First-principles data

compound	space group	case	functional	remark	result
Cr6IrRh	Pm-3	+2% biaxial strain in the (001) plane	r2SCAN	doubtful	total energy per atom referenced to zero strain 14.81 meV/atom
In2TeS	P4/mmm	-	LDA	-	electronic density of states near the Fermi level (within about 0.2 eV) 0.355 states/eV per atom; mean magnitude of the group velocity on the Fermi surface 9.272 10⁵ m/s
Ba₂LaNbO₆	C2/m, #12	under uniaxial strain of +1.5% in the [010] direction	HSE06+BSE	doubtful	binding energy E_bind of the lowest momentum-direct exciton 0.623 eV; BSE refractive index at 589 nm 2.231
CoCu₂	P3̄m1, #164	-	mBEEF	-	V/N 11.3 Å³/atom